Simulation summary

InNi$_2$Lu$_2$ (Cmmm, orthorhombic) (in the setting with a < b) was studied in PBEsol + Boltzmann transport (remark: the same calculation in r2SCAN missed its lab check), where its phonon-limited electrical resistivity along a at 295 K equals 10.0 μΩ·cm, its ρ$_{ph}$ along the b axis at 295 K equals 31.8 μΩ·cm, its electrical resistivity due to phonon scattering at 295 K, current along c equals 12.6 μΩ·cm and its orientationally averaged phonon-limited resistivity at 295 K equals 14.3 μΩ·cm.